compound, symmetry, case, theory, remark, net spin moment [Bohr magnetons per atom], lab value
L12 Ni3Co, Pm-3m, -, HISS, -, 1.04, "Co0.25Ni0.75 (alloy, fcc, Fm-3m): saturation moment per atom 0.876 μB (298 K)"
CaIrRhO6, P312, -, HSE, -, 0.44, -
FePtF6, R-3, -, HSE, -, 0.50, -
orthorhombic AlCoRuNi, "Pmmm, No. 47", -, PBEsol+SOC, -, 0.62, -
Mn2NiAl3, P4/mmm, -, r²SCAN, -, 0.89, -
1T-VS2, -, "uniaxial [11-20] strain of +2.4%, laterally clamped", r²SCAN-L, -, 0.33, -
Ba2RuInO6, Fm-3m, -, r²SCAN+D3(BJ)-ATM, not the ground state, 0.30, -
cubic NbNi3, "Pm-3m, No. 221", -, r²SCAN+SOC, -, 0.21, -
tetragonal La2Co2SnSi, "P4mm, No. 99", -, PBEsol+SOC, -, 0.24, -
tetragonal MnO, "P4_2/mmc, No. 131", -, GGA-PBEsol, not the ground state, 1.59, -
rhombohedral Cu2MoBr6, "R-3, No. 148", +2.4% biaxial (0001) strain at constant perpendicular cell length, LDA, -, 0.22, -
ScRuCo2C, P4/mmm, -, LDA, -, 0.18, -
monoclinic Y2ScRh3Ni6, "C2/m, No. 12", -, GAM, -, 0.27, -
FeC2N2S2, C2/m, "+1.5% uniaxial strain along [100], other dimensions held", r²SCAN+rVV10, not the ground state, 0.57, -
cubic TiCo4Pt, "F-43m, No. 216", -, SCAN+rVV10, doubtful, 1.07, -
CoPdNi2In, P3m1, -, AM05, -, 0.54, -